Computed values

ordered Hf<sub>0.5</sub>Zr<sub>1.5</sub>Ni in Fmm2, #42 / DFT (r2SCAN) / DOS at E<sub>F</sub> 0.85 per eV per atom